First-principles data

compound, symmetry, system, method, remark, result, measured
SnHgS2, P-1, "(110) surface, 9.2 Å film", r2SCAN+SOC, -, density of states N(E) averaged over approximately EF ± 0.2 eV 0.166 states/eV per atom, -
tetragonal Sr2CuO2ClI, "I4mm, #107", -, HISS, -, calculated bandgap 0.00 eV, -
Ru2Co3Ni, P3m1, "(11-20) surface, 7.8 Å film", HSEsol, "doubtful: the cells may be in different spin or electronic states, so their differences needn't come from the stated change", density of states N(E) averaged over approximately EF ± 0.2 eV 0.385 states/eV per atom; spin polarization ratio near the Fermi energy 2.51 %, -
triclinic Au5In6Sb4, "P1, #1", "Cd-for-In substitution (CdIn) (site 5 of 6), 1 out of 12", r2SCAN, -, density of states N(E) averaged over approximately EF ± 0.4 eV 0.353 states/eV per atom, -
In2Al3P3Sb2, R3m, "Cd substituting for In (next to 1 P and 3 Sb), 1 in 8", r2SCAN, -, substitution energy 0.03 eV, -
In3Al2P3As2, Imm2, -, r2SCAN, -, calculated bandgap 1.26 eV, -
(010) monoclinic SrPt2As2 surface, "P2_1/c, #14", 8.9-Å-thick slab, r2SCAN, "doubtful: the cells may differ in a second way, such as a distortion that only some of them made, so their differences needn't come from the stated change", electron work function 3.91 eV, -
hexagonal La2Cu3Al, "P6_3/mmc, #194", -, PET-OMat-S (machine-learned potential), -, G_VRH 29.28 GPa; VRH Young's modulus 75.55 GPa; elastic stiffness constant C11 92.06 GPa; elastic stiffness constant C12 45.47 GPa; elastic stiffness constant C13 35.56 GPa; elastic stiffness constant C33 124.1 GPa, -
(11-20) trigonal MgPbSnSe3 surface, "P3m1, #156", 4.1-Å-thick slab, HSE06, -, calculated min. direct gap 2.732 eV, -
rhombohedral Pd6AuSn12, "R-3, #148", "neutral Au on the Pd site (AuPd), relative to the pure elements, supercell of 38 atoms", HSE06, doubtful: it includes the strain energy of another functional's geometry, energy of formation 0.98 eV, -
Si2N2O, Cmc21, "Cu substituting for Si, 1 in 16", WC, -, calculated largest gap near EF 4.384 eV; calculated HOMO-LUMO energy gap ΔEHL 0.279 eV, -
orthorhombic RbLi2F3, "Immm, #71", -, r2SCAN+SOC, -, electron effective mass 0.57 m_e, -
trigonal LiBa3Ta2O9, "P-3m1, #164", "Nb-for-Ta substitution (NbTa), 1 out of 6", PBEsol, -, substitution energy 0.61 eV, -
(010) monoclinic ordered In0.5Ga1.5NAs surface, "Cm, #8", 5.4-Å-thick slab, LDA, -, conduction band minimum below the vacuum level 4.76 eV, -
monoclinic CaSn2Se3, "C2/m, #12", "Sb-for-Ca substitution (SbCa), 1 out of 5", PBEsol, -, calculated largest gap near EF 0.202 eV; calculated HOMO-LUMO energy gap ΔEHL 0.000 eV, -
orthorhombic TiMo5PtAl, "Pmm2, #25", -, HSE06, -, average volume per atom 15.2 Å³/atom, -
(100) TlSe-type In0.5Ga0.5Se surface, "I4/mcm, #140", 4.0-Å-thick slab, r2SCAN, -, γ_surf 0.30 J m-2, -
(010) monoclinic InGa2As2Sb surface, "Cm, #8", 4.2-Å-thick slab, WC, doubtful: it includes the strain energy of another functional's geometry, γ_surf 0.50 J m-2, -
SrNi4O8, R-3m, "Ir substituting for Ni (site 1 of 2), 1 in 8", vdW-DF2, -, density of states N(E) averaged over approximately EF ± 0.4 eV 0.557 states/eV per atom; spin polarization ratio near the Fermi energy 42.07 %; net magnetic moment of the simulation cell (spin only) 2.748 Bohr magnetons; maximum spin magnetic moment on a single atom 1.128 Bohr magnetons, -
beta-WP2, -, "Cr-for-W substitution (CrW), 1 out of 12", r2SCAN, -, density of states N(E) averaged over approximately EF ± 0.4 eV 0.177 states/eV per atom, -
(100) orthorhombic MoPd2 surface, "Cmcm, #63", 8.2-Å-thick slab, r2SCAN+SOC, doubtful: it includes the strain energy of another functional's geometry, γ_surf 2.36 J m-2, -
W3Mo2S10, Cm, "sheet, 1 layer", r2SCAN+D3(BJ), -, calculated min. direct gap 1.868 eV, -
lizardite-1T (Mg3H4Si2O9), -, "2D form, number of layers: 1", HSE06+D3, -, calculated min. direct gap 4.832 eV, -
trigonal Sr3NbAl2O9, "P-3m1, #164", "neutral Nb on the Al site (NbAl), 45-atom simulation cell", r2SCAN+SOC, -, density of states N(E) averaged over approximately EF ± 0.4 eV 0.241 states/eV per atom, -
trigonal Mg3ZnAl3Ge2, "P31m, #157", -, HSE06, -, density of states N(E) averaged over approximately EF ± 0.4 eV 0.235 states/eV per atom, -
(010) monoclinic ordered Mg0.2Cd0.8Se surface, "Cm, #8", 4.3-Å-thick slab, HSE12s, doubtful: it includes the strain energy of another functional's geometry, γ_surf 0.30 J m-2, -
(100) monoclinic IrCu surface, "C2/m, #12", 4.3-Å-thick slab, r2SCAN+SOC, -, γ_surf 1.92 J m-2, -
(11-20) AlB2-type TaB2 surface, -, 9.3-Å-thick slab, BLYP, -, electron work function 4.46 eV, TaB2 (P6/mmm): work function 4.06 eV (extrapolated to 0 K from linear high-temperature dependence)
Ba3Sr, -, "(001) film, about 14 Å thick ({110} on the underlying cubic axes), with Hg for the outermost Ba", PBEsol, -, calculated bandgap 0.00 eV, -
W4S4Te3Se, Cm, -, PET-MAD-S 1.6+D3(BJ) (machine-learned potential), -, bulk modulus K 55 GPa, -
(010) orthorhombic RhCu5Al6 surface, "Cmmm, #65", 6.3-Å-thick slab, PET-OMat-S (machine-learned potential), -, γ_surf 1.03 J m-2, -
orthorhombic WReSe4, "Pmmn, #59", "2D form, number of layers: 1", PET-OMat-S (machine-learned potential), doubtful: it includes the strain energy of another functional's geometry, ΔEf -0.35 eV/atom, -